DFT results

Compound  Case  Theory  Remark  Mean absolute C_Q(⁷¹Ga) (all sites) [MHz]  Average magnitude of C_Q(⁷¹Ga) for the 17 Ga atoms bonded to 4 O [MHz]  Average magnitude of C_Q(⁷¹Ga) for the 7 Ga atoms bonded to 5 O [MHz]
InGaZnO₄ in the amorphous state  24 Ga atoms, pristine, quenched model 2  LAK on r²SCAN geometries  such values missed their lab check; a learned potential made the glass  18.0  18.2  17.5